DFT results

According to r²SCAN-D4//ωB97X-D3(BJ), the gas-phase silylation WH2Cp2 + SiH4 → WH2(SiH3)Cp + CpH (remark: not checked against measurements; the saddle lies below the separated products; part of the path wasn't followed, so the barrier may be higher; strong spin-orbit coupling is left out) has an enthalpy barrier at 298 K with respect to the free reactants on the triplet potential energy surface of 207.6 kJ mol⁻¹.

At the r²SCAN+rVV10 level, a shorted BaTiO3-based FeCAP (P4mm phase, (001) orientation) with Pt(001) electrodes (17 cation planes thick, ending in BaO, at -2% biaxial strain, fcc Pt strained to fit the film, abrupt single-domain model, planes counted from the interface that the polarization points away from) (remark: not checked against measurements) shows a Bader charge averaged over the cations in cation plane 13 of 1.56 e, a Bader charge averaged over the cations in cation plane 14 of 2.27 e, a Bader charge averaged over the cations in cation plane 15 of 1.56 e, a Bader charge averaged over the cations in cation plane 16 of 2.26 e and a Bader charge averaged over the cations in cation plane 17 of 1.54 e.

According to transition-state theory on rev-vdW-DF2//r²SCAN+rVV10, the reaction [C5H7O2]* + Ru(tmm)(CO)3 → [C5H7O2]Ru(tmm)(CO)2* + CO (Ru(tmm)(CO)3 = tricarbonyl(trimethylenemethane)ruthenium) at a full inhibitor layer of acetylacetone (enol) (bound by Hacac + OH* → C5H7O2* + H2O; 2.8 per nm²) on Cu2O(100) slab with 5.6 bridge-bonded OH per nm² (native Cu oxide model) (cell footprint 1.43 nm², gas pressure set to 10 Pa) (remark: not checked against measurements; an unconfirmed saddle; the separated products may be too high; with estimated vibrations) has a log10 of net reaction events per site per second at 150 °C, disregarding competing reactions of -23.5, a log10 of net reaction events per site per second at 250 °C, disregarding competing reactions of -19.3 and a log10 of net reaction events per site per second at 350 °C, disregarding competing reactions of -16.4.

According to HSE06, Vac_Zr in m-ZrO2 (total magnetization (μB): 1 for q = -3, 0 for q = -4) (remark: one charge is never the lowest (negative U); the carrier changes its orbital on the way; the host also self-traps holes; such barriers missed their lab check, and real ones can be far lower) has a Marcus barrier height for hole trapping at the defect with charge -4 of 0.01 eV.

At the vdW-DF2 level, aniline adsorbed on Mo(110), with half a layer of O in threefold hollows (2×1) (associative (non-dissociative) adsorption at 0.89 nm⁻²) shows a min. d(N–Mo), adsorbate N to surface Mo of 2.49 Å.

At the ωB97M-V//ωB97X-D3(BJ) level, the reactant complex of the gas-phase reaction MoH2Cp2 + Si(O)(OSiH3)2 → MoH(OSiH(OSiH3)2)Cp2 (singlet; second reactant: a molecular model of a silanone, which is an Si=O; surface modeled: silica) (remark: not checked against measurements) shows an enthalpy change from the free reactants at 298 K of -108.8 kJ mol⁻¹.

At the rev-vdW-DF2 level, the (001) surface plane of TiSi2 in Fddd, orthorhombic (axes: 4.8 × 8.3 × 8.5 Å) (remark: not checked against measurements) shows an E_vac − EF of 3.96 eV. When TiSi2 (Fddd) is measured, the work function is 4 eV (approximate mid-value of reported values).

According to DD-r²SCAN, Cr_Hf in HfZrO4 in Pc, monoclinic (ordered alloy, lowest-energy configuration for each charge state) (remark: not checked against measurements) has a trap level Et − Ev (-/2-) of 4.68 eV, a linear pressure coefficient of ε(-1/-2) − E_VBM of 27 meV/GPa and a pressure coefficient of EC − ε(-1/-2) of -13 meV/GPa.

At the ωB97M-V//PBE0-D3(BJ) level, gaseous [Cu(NEtMe)]2 shows a ground-state spin multiplicity, M = 2S + 1 of 1.

At the ωB97M-V//r²SCAN+rVV10 level, tricarbonyl(trimethylenemethane)ruthenium adsorbed on SiO2(101) (α-cristobalite, 4.9 surface Cl/nm²) (1.63 nm² of surface per supercell) (remark: not checked against measurements) shows a molecular ΔE_ads (negative for binding) of -0.53 eV.

At the r²SCAN+rVV10 level, a surface Ru atom (bonded to 9 Ru, and to Cl and W of the adsorbate; 0.1 Å above the adsorbate-free surface's top heavy atom; one of 2 alike) beside the adsorbed product of the step WCl4* → WCl3* + Cl* (earlier: WCl5 dissociates at its bond to Cl) on bare Ru(0001) surface (θ = 0.99 nm⁻²) (remark: the product may have lower forms) shows a d_min(Ru–Ru) of 2.59 Å, a largest bonded Ru–Ru distance of 2.84 Å, a Ru–Cl(ads) bond length of 2.47 Å and a Ru–W(ads) bond length of 3.02 Å.

At the rev-vdW-DF2//r²SCAN+rVV10 level, the reaction NH2* → NH* + H* (decomposition of an adsorbed fragment; the group's H moves to a surface C atom that is two bonds from its site) at two neighbouring top atoms (C-NH2 and bare C) on 4H-SiC (000-1) surface with the remaining sites H-covered (slab model with a 0.98 nm² lateral cell) (remark: not checked against measurements) shows a reaction energy (negative = exothermic) of -0.36 eV.